DFT results

Q: What does DFT (PBEsol) give for the band of the antisymmetric C-H stretch of CH3 bonded to N (the higher in wavenumber of 2 such; 2 modes per cell) at the reacting site after the step O-Mo(NMe2)3* → O-MoH(NMe2)2* + MeN=CH2 (earlier: Mo(NMe2)4 binds at O-H and loses NMe2 as HNMe2) on α-cristobalite SiO2(101) with 4.9 single silanols per nm² (1.6 nm² cell) (remark: not checked against measurements; the product may have lower forms)?
A: The infrared intensity (per cell, field normal to the surface) is 1.3 km/mol.

Q: What does r2SCAN+rVV10 + harmonic transition-state theory on rescaled rev-vdW-DF2 geometries and vibrations give for penetration of atomic sulfur into the silicon-terminated (10-12) surface of TaSi2 (S areal density 1.0 nm⁻², initial state: most stable surface site, final state: most stable subsurface site no deeper than 2.15 Å) (remark: not checked against measurements; a lower route may have been missed)?
A: The log10 of the rate constant in s⁻¹ (200 °C) is -55.9, the log10 of the rate constant in s⁻¹ (300 °C) is -43.9 and the log10 of the rate constant in s⁻¹ (400 °C) is -35.5.

Task: estimate the HSE06 ΔSCF on r2SCAN geometries result for an In atom (with a share of the trapped electrons; neighbours O at 2.18 and 2.19 Å; nearest metal Zn at 3.06 Å; 3.56 Å from the defect) at interstitial H (charge -1; as a hydroxyl; nearest metals Zn at 2.4 Å, In at 2.5 Å, Zn at 2.6 Å, Zn at 3.0 Å and In at 3.0 Å) in amorphous In-Ga-Zn oxide (In:Ga:Zn = 2:1:2) (remark: not checked against measurements; a learned potential made the glass; it may ionize in a larger cell; metals trap two of the electrons, and in HSE06 such forms are almost never as stable as charge +1; includes a lasting rearrangement of the glass; without the cell's charged background, about 0.2 eV higher per unit of positive charge).
Answer: core-level In 3d binding-energy shift (relative to its element's mean in the defect-free film) -0.67 eV

Task: estimate the hybrid DFT (HSE06) result for H interstitial near the o-Hf0.5Zr0.5O2(100)/a-Al2O3 interface (1.4 Å into the orthorhombic Hf0.5Zr0.5O2 from interface 1, bonded to 1 O + 1 Zr at charge +1, bonded to 2 Hf + 1 Zr at charge -2) (remark: one site in one model; this method missed its lab check).
Answer: transition level above valence band of orthorhombic Hf0.5Zr0.5O2 (+1/-1) 4.04 eV, transition level below conduction band of orthorhombic Hf0.5Zr0.5O2 (+1/-1) 1.52 eV, transition level above valence band of amorphous Al2O3 (+1/-1) 3.74 eV and transition level below conduction band of amorphous Al2O3 (+1/-1) 1.70 eV

Q: What does DFT (PBEsol) give for gallium as a solute on the (100) face of copper (Fm-3m) (unreconstructed vicinal (9 -1 1) surface, steps along [011], terrace width 11.4 Å, one Ga atom per 7.6 Å of step length) (remark: the same calculation in r2SCAN+rVV10 missed its lab check)?
A: The binding energy to the step (from its best terrace site to its best step site, positive if it gathers at steps) is 0.06 eV, the change in the step energy per length (on moving the Ga from the terrace to the step) is -8 meV/Å, the log10 of the ratio of its best step site's occupancy to its best terrace site's (dilute Boltzmann estimate at 25 °C) is 1.1, the log10 of the ratio of its best step site's occupancy to its best terrace site's (dilute Boltzmann estimate at 200 °C) is 0.7 and the log10 of the ratio of its best step site's occupancy to its best terrace site's (dilute Boltzmann estimate at 400 °C) is 0.5.

Q: What does DFT (r2SCAN) give for an O atom (bonded to 2 In and 2 Zn; 3.84 Å from the defect) at interstitial H (charge +1; as a hydroxyl; nearest metals In at 2.5 Å, In at 2.5 Å, In at 2.6 Å, In at 2.7 Å and In at 3.5 Å) in amorphous In-Zn oxide (In:Zn = 1:2) (remark: not checked against measurements; a learned potential made the glass; includes a lasting rearrangement of the glass; without the cell's charged background, about 0.2 eV higher per unit of positive charge; with the core hole its sign may differ)?
A: The initial-state O 1s binding-energy shift (relative to its element's mean in the defect-free film) is 0.50 eV and the initial-state O 1s binding-energy shift (relative to the same atom without the defect) is 0.18 eV.

Task: estimate the r2SCAN+rVV10 result for the reaction O-Hf(OtBu)3* + H2O → O-Hf(OH)(OtBu)2* + tBuOH (co-reactant's ligand exchange; following O-H* + Hf(OtBu)4 → O-Hf(OtBu)3* + tBuOH; the grafted Hf is bonded to two O of the surface) on hydroxylated monoclinic HfO2(-111) with 2.3×10¹⁴ cm⁻² terminal and 2.3×10¹⁴ cm⁻² bridging OH groups (lateral cell area of 1.31 nm²).
Answer: length of the new Hf-O bond in the product 2.07 Å

Task: estimate the r2SCAN+rVV10 on rescaled r2SCAN geometries result for one fluorine atom captured by a single vacancy in hafnium (P63/mmc) (F neighboring 3 Hf, incl. vacancy formation, μ_F from HF with H2 as product) (remark: not checked against measurements).
Answer: solution energy (without zero-point energy) 0.74 eV and solution energy (with zero-point energy from r2SCAN) 0.68 eV

Task: estimate the RPBE on r2SCAN geometries result for Nb_Si in trimolybdenum silicide (Pm-3n) (remark: not checked against measurements).
Answer: solution energy (against bulk Nb and bulk Si) 2.08 eV

Task: estimate the ωB97M-V/SMD//B3LYP-D4 with no outer waters result for aqueous [Ga(C6H6NO6)(H2O)2] (octahedral, singlet, ligand bound by 1 amine N and 3 carboxyl O; ligand, in any protonation state: nitrilotriacetate).
Answer: HOMO energy -10.182 eV, LUMO energy (may be a diffuse state) 0.530 eV, continuum solvation energy -259.2 kJ/mol and dipole moment 13.81 D

Q: What does r2SCAN on HSE06 geometries give for Sn_C–B_C in carbon (Fd-3m) (charge 0, spin 1/2, about C3v symmetry, nucleus: B with 3 C at 1.54 Å and 1 Sn at 1.94 Å, part of the defect and with the most spin)?
A: The quadrupole coupling eQVzz/h of ¹¹B is 1.90 MHz and the net spin on the atom (in its Voronoi cell) is 0.362 electrons.

Q: What does r2SCAN+rVV10 give for a wurtzite-phase Al0.67Sc0.33N(0001) layer between two tungsten (110) contacts held at the same potential (10 cation planes thick, ordered alloy with zigzag chains of the rarer cation, bcc W strained to fit the film, abrupt single-domain model, planes counted from the interface that the polarization points away from) (remark: not checked against measurements)?
A: The density of states at the Fermi level in cation plane 1 is 0.048 per eV per cation, the density of states at the Fermi level in cation plane 2 is 0.0048 per eV per cation, the density of states at the Fermi level in cation plane 3 is 0.00067 per eV per cation, the density of states at the Fermi level in cation plane 4 is 8.6e-05 per eV per cation, the density of states at the Fermi level in cation plane 5 is 1.7e-05 per eV per cation and the density of states at the Fermi level in cation plane 6 is 2.6e-05 per eV per cation.

Q: What does r2SCAN on rescaled PBEsol geometries give for a freestanding 0.79 nm thick membrane with (0001) surface orientation, made of cobalt (P63/mmc) (4-atomic-layer slab, ordered F adsorption on the top side at a coverage of 9.6 × 10¹⁴ atoms/cm²) (remark: a lower magnetic state may have been missed)?
A: The density of states at the Fermi level (per atom of the conductor) is 0.447 states/(eV atom).

Task: estimate the r2SCAN+rVV10 result for the band of the symmetric Mo-N stretch of NH2 bonded to two Mo (one mode per cell) at the reacting site after the step NH3 → NH2* + H* (NH3 dissociates at a bond to H) on bare Mo(110) surface (A_cell = 1.1 nm²) (remark: the product may have lower forms).
Answer: mean length of the stretching bonds 2.170 Å and Cartesian force constant between the bond's two atoms (along the bond) 7.6 eV/Å²

Task: estimate the hybrid DFT (HSE06) result for O_N–C_N in sinoite (disilicon dinitride oxide) (charge +1, spin 1/2, about C1 symmetry, nucleus: Si with 2 O at 1.59 to 1.78 Å, 1 N at 1.69 Å and 1 C at 1.79 Å, 1.79 Å from the atom with the most spin) (remark: the isotropic part lacks core polarization).
Answer: principal ²⁹Si hyperfine value (smallest in size) 42.2 MHz, principal ²⁹Si hyperfine value (middle in size) 45.9 MHz and principal ²⁹Si hyperfine value (largest in size) 47.0 MHz

Task: estimate the harmonic transition-state theory on optB88-vdW//rev-vdW-DF2 result for dissociation of adsorbed MoF5 into MoF4* and F* on Si-terminated MoSi2(112) (tetragonal phase) bearing 6.5 CH3 per nm² (lateral cell area: 1.24 nm²) (remark: the same calculation in rev-vdW-DF2 missed its lab check on clean surfaces' barriers; the layer has a lower arrangement that the search missed; the saddle has no imaginary mode on a rigid slab; the surface itself rearranges; the layer rearranges into a higher form than its reference, and a lower one may exist; may include a further rebuilding of the surface; may be too fast, as any rise to the separated fragments isn't counted).
Answer: log10 of the reaction probability per collision from the gas (300 °C, if the layer doesn't block it) -0.3